Compound  Symmetry  Case  Method  Result  experiment
tetragonal hafnium nickel germanide (HfNiGe)  P4/nmm, tetragonal  -  MACE-MPA-0 (machine-learned potential)  Voigt–Reuss–Hill shear modulus 68.80 GPa; E_Hill 178.8 GPa; elastic constant C11 220.5 GPa; elastic constant C12 88.54 GPa; elastic constant C13 125.2 GPa; elastic constant C33 223.8 GPa  -
monoclinic ordered Sn0.4Ge0.6  Cm, monoclinic  -  PET-MAD-S 1.6 (machine-learned potential)  Voigt–Reuss–Hill shear modulus 28.12 GPa; E_Hill 71.22 GPa; ν (Hill average) 0.266; empirical Vickers hardness estimate 4.246 GPa; polycrystalline longitudinal sound velocity 4.025 km s⁻¹; transverse elastic wave velocity in the polycrystal 2.272 km s⁻¹  -
cubic calcium magnesium germanide (CaMgGe)  F-43m, cubic  -  LDA  Voigt–Reuss–Hill shear modulus 33.31 GPa; E_Hill 81.30 GPa; elastic constant C11 105.4 GPa; elastic constant C12 20.02 GPa; elastic constant C44 28.20 GPa  -
cubic cesium tin bromide (Cs2SnBr6)  Fm-3m, cubic  keeping the Cs2SnI6 lattice  PET-MAD-S 1.6 (machine-learned potential)  Voigt–Reuss–Hill shear modulus 3.35 GPa; E_Hill 7.28 GPa; elastic constant C11 7.78 GPa; elastic constant C12 0.49 GPa; elastic constant C44 3.18 GPa; ν (Hill average) 0.085  -
HfTa2Nb4N7  Cm  -  PET-MAD-S 1.6 (machine-learned potential)  Voigt–Reuss–Hill shear modulus 125.3 GPa; E_Hill 323.6 GPa; ν (Hill average) 0.291; polycrystalline longitudinal sound velocity 6.237 km s⁻¹; transverse elastic wave velocity in the polycrystal 3.385 km s⁻¹; Debye temperature from elastic constants 506.3 K  -
CrCo3  R-3m  -  PET-OMat-S (machine-learned potential)  Voigt–Reuss–Hill shear modulus 93.64 GPa; E_Hill 235.5 GPa; elastic constant C11 309.9 GPa; elastic constant C12 114.7 GPa; elastic constant C13 57.40 GPa; elastic constant C33 379.2 GPa  -
monoclinic ZnN2H4S  P2_1, monoclinic  -  PBEsol  Voigt–Reuss–Hill shear modulus 17.03 GPa; E_Hill 42.68 GPa; ν (Hill average) 0.253; polycrystalline longitudinal sound velocity 4.376 km s⁻¹; transverse elastic wave velocity in the polycrystal 2.516 km s⁻¹  -
hexagonal zirconium nickel antimonide (ZrNi2Sb)  P6_3/mmc, hexagonal  -  SevenNet-0 (machine-learned potential)  Voigt–Reuss–Hill shear modulus 31.51 GPa; E_Hill 88.00 GPa; elastic constant C11 177.5 GPa; elastic constant C12 139.8 GPa; elastic constant C13 107.9 GPa; elastic constant C33 211.1 GPa  -
cubic thallium chloride (TlCl)  Fm-3m, cubic  -  PET-OMAD-S (machine-learned potential)  Voigt–Reuss–Hill shear modulus 6.09 GPa; E_Hill 16.77 GPa; elastic constant C11 49.92 GPa; elastic constant C12 9.01 GPa; elastic constant C44 1.84 GPa; ν (Hill average) 0.377  TlCl (CsCl type, Pm-3m): Poisson's ratio 0.33 (300 K, Hill average from single-crystal constants, ultrasonic pulse); TlCl (Pm-3m): shear modulus 9.3 GPa, Young's modulus 24 GPa
cubic Fe  Fm-3m, cubic  -  MACE-MPA-0 (machine-learned potential)  Voigt–Reuss–Hill shear modulus 75.61 GPa; E_Hill 162.4 GPa; elastic constant C11 113.9 GPa; elastic constant C12 38.36 GPa; elastic constant C44 120.0 GPa; ν (Hill average) 0.074  Fe (Im-3m): Young's modulus 210 GPa (99% Fe), Poisson's ratio 0.28 (welded); Fe (α, Im-3m): shear modulus 82 GPa (293 K)
tetragonal yttrium scandium indium nitride (YSc2InN4)  I4/mmm, tetragonal  -  MACE-MPA-0 (machine-learned potential)  Voigt–Reuss–Hill shear modulus 124.2 GPa; E_Hill 304.3 GPa; elastic constant C11 341.0 GPa; elastic constant C12 98.92 GPa; elastic constant C13 110.0 GPa; elastic constant C33 340.9 GPa  -
L12 Pd3Pt  Pm-3m  -  PET-OMAD-S (machine-learned potential)  Voigt–Reuss–Hill shear modulus 50.94 GPa; E_Hill 141.9 GPa; elastic constant C11 256.6 GPa; elastic constant C12 202.4 GPa; elastic constant C44 77.67 GPa; ν (Hill average) 0.393  -
monoclinic Hf3ZrCN3  Pm, monoclinic  -  PET-OMAD-S (machine-learned potential)  Voigt–Reuss–Hill shear modulus 144.6 GPa; E_Hill 357.8 GPa  -
rhombohedral CdZnGe2O6  R3, rhombohedral  -  SevenNet-l3i5 (machine-learned potential)  Voigt–Reuss–Hill shear modulus 41.34 GPa; E_Hill 110.2 GPa; elastic constant C11 267.9 GPa; elastic constant C12 121.3 GPa; elastic constant C13 45.31 GPa; elastic constant C33 129.9 GPa  -
rhombohedral Cs6OI4  R-3c, rhombohedral  -  PBE  Voigt–Reuss–Hill shear modulus 4.81 GPa; E_Hill 12.00 GPa; elastic constant C11 13.18 GPa; elastic constant C12 4.66 GPa; elastic constant C13 4.40 GPa  -
trigonal ordered In0.5Al0.5N  P3m1, trigonal  -  r2SCAN  Voigt–Reuss–Hill shear modulus 81.89 GPa; E_Hill 211.5 GPa; elastic constant C11 278.2 GPa; elastic constant C12 111.5 GPa; elastic constant C13 98.24 GPa  -
monoclinic scandium indium nitride (Sc5InN6)  P2/m, monoclinic  -  SevenNet-l3i5+D3(BJ) (machine-learned potential)  Voigt–Reuss–Hill shear modulus 126.5 GPa; E_Hill 314.2 GPa  -
Ga4As3N  P-43m  -  GFN1-xTB (tight binding)  Voigt–Reuss–Hill shear modulus 32.41 GPa; E_Hill 83.16 GPa; elastic constant C11 96.66 GPa; elastic constant C12 47.54 GPa; elastic constant C44 39.01 GPa; ν (Hill average) 0.283  -
tetragonal yttrium scandium nitride (YScN2)  P4/mmm, tetragonal  -  MACE-MPA-0 (machine-learned potential)  Voigt–Reuss–Hill shear modulus 142.6 GPa; E_Hill 339.8 GPa; elastic constant C11 374.9 GPa; elastic constant C12 79.05 GPa; elastic constant C13 94.12 GPa; elastic constant C33 368.6 GPa  -
tetragonal In2NP  P-4m2, tetragonal  -  PBE  Voigt–Reuss–Hill shear modulus 35.44 GPa; E_Hill 92.98 GPa; elastic constant C11 140.2 GPa; elastic constant C12 47.60 GPa; elastic constant C13 67.45 GPa; elastic constant C33 99.54 GPa  -
BaZrSi2  Amm2  -  MACE-MPA-0 (machine-learned potential)  Voigt–Reuss–Hill shear modulus 26.95 GPa; E_Hill 68.21 GPa; ν (Hill average) 0.265; polycrystalline longitudinal sound velocity 4.326 km s⁻¹; transverse elastic wave velocity in the polycrystal 2.445 km s⁻¹; Debye temperature from elastic constants 272.5 K  -
hexagonal tantalum molybdenum nitride (Ta2MoN3)  P-6m2, hexagonal  -  SevenNet-l3i5 (machine-learned potential)  Voigt–Reuss–Hill shear modulus 126.2 GPa; E_Hill 336.0 GPa; elastic constant C11 522.7 GPa; elastic constant C12 297.4 GPa; elastic constant C13 148.2 GPa; elastic constant C33 763.7 GPa  -
orthorhombic niobium titanium oxide (NbTi3O8)  C222, orthorhombic  -  MACE-MPA-0 (machine-learned potential)  Voigt–Reuss–Hill shear modulus 40.07 GPa; E_Hill 109.5 GPa  -
BaAl2HfO6  P4/mmm  -  MACE-MPA-0 (machine-learned potential)  Voigt–Reuss–Hill shear modulus 89.82 GPa; E_Hill 231.0 GPa; elastic constant C11 274.2 GPa; elastic constant C12 174.1 GPa; elastic constant C13 106.6 GPa; elastic constant C33 298.3 GPa  -